compound, symmetry, functional, shear modulus [GPa], Young's modulus [GPa], Poisson ratio, density [g/cm³], hydrostatic bulk modulus [GPa], universal anisotropy index
La2CuFeO6, "P21/c, #14", r2SCAN+U, 79.0, 204, 0.29, 6.92, 164, 0.08
Mn3Co4As, "I4/mmm, #139", DFT-r2SCAN, 110, 280, 0.27, 8.50, 204, 0.46
PtAuZn2, "Pmmm, #47", DFT-r2SCAN, 45.1, 124, 0.37, 14.6, 164, 0.52
ZrZn2Sn, "P4/mmm, #123", DFT-r2SCAN, 63.1, 157, 0.24, 7.80, 102, 0.02
C16H20FeN14S2, P-1, r2SCAN+rVV10, 8.3, 21.6, 0.31, 1.70, 17.5, 3.1
Ti2Rh3Ir3, Pmmm, DFT-r2SCAN, 163, 411, 0.26, 14.4, 285, 0.55
Zr2Pd2Zn, P4/mbm, DFT-r2SCAN, 39.5, 108, 0.37, 8.31, 138, 0.41
LaGaAl3, "I4mm, #107", DFT-r2SCAN, 34.4, 89.5, 0.30, 4.65, 75.5, 0.40